DFT results

Calculations on an isolated Na⁰–Au⁰ atom pair (lowest electronic state found, relative to the separate atoms) with scalar-relativistic MP2 (remark: not checked against measurements) yield a pair interaction energy at an interatomic distance of 0.5 Å of 1306.0 eV, a pair interaction energy at an interatomic distance of 0.6 Å of 725.3 eV, a pair interaction energy at an interatomic distance of 0.7 Å of 428.3 eV, a pair interaction energy at an interatomic distance of 0.8 Å of 263.2 eV, a pair interaction energy at an interatomic distance of 0.9 Å of 166.3 eV and a pair interaction energy at an interatomic distance of 1 Å of 107.0 eV.
With scalar-relativistic ωB97M-V, we obtain for an isolated In⁰–Hf⁰ atom pair (lowest electronic state found, relative to the separate atoms) (remark: not checked against measurements) a pair interaction energy at an interatomic distance of 0.9 Å of 419.7 eV and a pair interaction energy at an interatomic distance of 1 Å of 263.4 eV.
Calculations on an isolated Pd⁰–Ag⁰ atom pair (lowest electronic state found, relative to the separate atoms) with scalar-relativistic LDA (remark: not checked against measurements) yield a pair interaction energy at an interatomic distance of 0.8 Å of 580.3 eV, a pair interaction energy at an interatomic distance of 0.9 Å of 353.0 eV, a pair interaction energy at an interatomic distance of 1 Å of 224.6 eV, a pair interaction energy at an interatomic distance of 1.1 Å of 144.6 eV, a pair interaction energy at an interatomic distance of 1.2 Å of 93.48 eV and a pair interaction energy at an interatomic distance of 1.3 Å of 59.66 eV.
Calculations on an isolated Lu⁰–Os⁰ atom pair (lowest electronic state found, relative to the separate atoms) with scalar-relativistic CCSD(T) (remark: not checked against measurements) yield a pair interaction energy at an interatomic distance of 0.8 Å of 769.0 eV, a pair interaction energy at an interatomic distance of 0.9 Å of 443.3 eV and a pair interaction energy at an interatomic distance of 1 Å of 260.6 eV.
Calculations on an isolated Kr⁰–Sr⁰ atom pair (lowest electronic state found, relative to the separate atoms) with scalar-relativistic ωB97M-V (remark: not checked against measurements) yield a pair interaction energy at an interatomic distance of 3.5 Å of 0.131 eV, a pair interaction energy at an interatomic distance of 3.75 Å of 0.065 eV and a pair interaction energy at an interatomic distance of 4 Å of 0.025 eV.
With scalar-relativistic LDA, we obtain for an isolated Br⁰–I⁰ atom pair (lowest electronic state found, relative to the separate atoms) (remark: not checked against measurements) a pair interaction energy at an interatomic distance of 0.7 Å of 919.6 eV, a pair interaction energy at an interatomic distance of 0.8 Å of 558.0 eV, a pair interaction energy at an interatomic distance of 0.9 Å of 347.1 eV, a pair interaction energy at an interatomic distance of 1 Å of 224.2 eV, a pair interaction energy at an interatomic distance of 1.1 Å of 149.1 eV and a pair interaction energy at an interatomic distance of 1.2 Å of 100.4 eV.
Calculations on an isolated Sr⁰–Xe⁰ atom pair (lowest electronic state found, relative to the separate atoms) with scalar-relativistic PBE0 (remark: not checked against measurements) yield a pair interaction energy at an interatomic distance of 0.35 Å of 8079.8 eV, a pair interaction energy at an interatomic distance of 0.4 Å of 5542.6 eV, a pair interaction energy at an interatomic distance of 0.45 Å of 3956.3 eV, a pair interaction energy at an interatomic distance of 0.5 Å of 2935.9 eV, a pair interaction energy at an interatomic distance of 0.6 Å of 1715.3 eV and a pair interaction energy at an interatomic distance of 0.7 Å of 1022.4 eV.
With scalar-relativistic Hartree-Fock, we obtain for an isolated Ti⁰–Hf⁰ atom pair (lowest electronic state found, relative to the separate atoms) (remark: not checked against measurements) a pair interaction energy at an interatomic distance of 0.3 Å of 8901.9 eV, a pair interaction energy at an interatomic distance of 0.35 Å of 5926.7 eV, a pair interaction energy at an interatomic distance of 0.4 Å of 4041.1 eV, a pair interaction energy at an interatomic distance of 0.45 Å of 2808.2 eV, a pair interaction energy at an interatomic distance of 0.5 Å of 2002.6 eV and a pair interaction energy at an interatomic distance of 0.6 Å of 1091.3 eV.